At the vdW-DF-cx level, tetragonal SrTaIr₂Al(100) surface [I4̄m2, tetragonal] (8.4 Å slab) shows a density of states N(E) averaged over approximately EF ± 0.2 eV of 0.775 states/eV per atom.
According to r²SCAN, the (010) surface of SrYCuSe3 [P21/m] (8.1 Å film) has a computed band-gap energy of 1.96 eV.
At the r²SCAN level, LaSn [Cmcm] shows a V/N of 32.3 Å³/atom.
At the HSE level, tetragonal HfVGe [P4/nmm, tetragonal] (remark: doubtful: it includes the strain energy of another functional's geometry) shows a ΔEf of -0.75 eV per atom.
According to r²SCAN, tetragonal TiRh₄Al₅(110) surface [P4/mmm, tetragonal] (6.3 Å slab) has a surface energy per unit area of 2.02 J/m2.
According to rMS-RPBEl, the (100) surface of K2MgGeS4 [C2] (7.1 Å film) has a conduction band minimum below the vacuum level of 1.35 eV.
According to HSE, Mg incorporated on the Ca sublattice in orthorhombic CaCu₂O₃ [Pmmn, orthorhombic] (substituted fraction x = 1/8) has a density of states N(E) averaged over approximately EF ± 0.4 eV of 0.182 states/eV per atom.
At the HSE level, monoclinic Si₂GeSn(100) surface [P2/m, monoclinic] (13.3 Å layer with hydrogen surface passivation) shows a computed band-gap energy of 0.68 eV.
According to r²SCAN, orthorhombic PbGe₂Si₅ [Fmm2, orthorhombic] has a hole effective mass (harmonic mean over directions) of 0.145 m₀ and a 50th-percentile optical transition energy of 3.569 eV.
According to HSE, a neutral La vacancy (8-fold site) in La5SnGe2 [Fmmm] (32-atom cell, from the pure elements) (remark: doubtful: it includes the strain energy of another functional's geometry) has an E_form of 1.80 eV.
At the HSE level, tetragonal Cs₄TlCl₅(110) surface [I4, tetragonal] (15.1 Å slab) shows a computed band-gap energy of 4.99 eV.
At the r²SCAN+SOC level, a neutral As vacancy in Cs2Cd2AsBi [P4mm] (24-atom cell) shows a density of states N(E) averaged over approximately EF ± 0.4 eV of 0.173 states/eV per atom.
According to HSE, Au incorporated on the Co sublattice in rhombohedral Nb₂Fe₃Co [R3̄m, rhombohedral] (substituted fraction x = 1/4) (remark: doubtful: it includes the strain energy of another functional's geometry) has a substitution energy E_sub of 0.64 eV.
According to HSE, P substituting for O (site 3 of 3) in Ba4AgAuO6 [Cmcm] (1 in 12) (remark: doubtful) has a computed width of the largest electronic gap close to EF of 1.558 eV, a M_tot per cell of 0.000 μ_B and a largest single-site spin moment (m_max) of 0.000 μ_B.
According to PET-MAD-S 1.6+D3(BJ) (machine-learned potential), monoclinic Bi₄Te₃SeS₂ [Cm, monoclinic] has a VRH shear modulus G of 20.16 GPa, a Hill Young's modulus EH of 50.17 GPa, a frequency of the highest optical mode at Γ in the computed cell of 196.4 cm^-1, an enthalpy of mixing ΔH_mix from the C2/m end members Bi₂Te₂S and Bi₂Se₂S of 1.076 meV per atom and a ν (Hill average) of 0.245.
According to r²SCAN+rVV10, Pb incorporated on the Ga sublattice (site 2 of 4) in trigonal In₂Ga₄P₅As [P3m1, trigonal] (substituted fraction x = 1/16) (remark: doubtful: the moment doesn't fit the electron count, so bands are partly filled on this k-mesh) has a M_tot per cell of 0.696 μ_B and a largest single-site spin moment (m_max) of 0.077 μ_B.
At the PBEsol+D3 level, monoclinic Cu₂CdSnSeTe₃ [Cm, monoclinic] shows a computed width of the largest electronic gap close to EF of 0.403 eV and a computed energy gap between occupied and unoccupied states of 0.000 eV.
At the r²SCAN level, a neutral Fe antisite on the Co site in tetragonal Fe₆CoSi [P4/mmm, tetragonal] (32-atom simulation cell) shows a mean radial shift ⟨Δr⟩ of the defect's first neighbours (negative if inward) of 0.012 Å and a largest displacement of a host atom of 0.012 Å.
According to GGA-PBEsol, orthorhombic Cd₆SSe₅(100) surface [Cmmm, orthorhombic] (8.4 Å slab) has a surface energy per unit area of 0.34 J/m2.
According to r²SCAN+SOC, trigonal Ta₅Mo₄ [P3̄m1, trigonal] has a density of states N(E) averaged over approximately EF ± 0.4 eV of 0.792 states/eV per atom.
According to r²SCAN, orthorhombic CaNbO₃(001) surface [Pnma, orthorhombic] (8.2 Å slab) has a surface energy per unit area of 1.39 J/m2.
At the MS-B86bl level, tetragonal Ca₉In₄ [I4/m, tetragonal] (remark: doubtful: it includes the strain energy of another functional's geometry) shows a ΔEf of -0.33 eV per atom.
According to HSE, Gd incorporated on the Ba sublattice (site 2 of 2) in trigonal Ba₃Zr₂TiO₉ [P3̄m1, trigonal] (substituted fraction x = 1/9) has a computed width of the largest electronic gap close to EF of 4.186 eV and a computed energy gap between occupied and unoccupied states of 0.000 eV.
According to HSE, trigonal CaPdSeO₆(112̄0) surface [P312, trigonal] (5.0 Å slab) has a surface energy per unit area of 1.17 J/m2.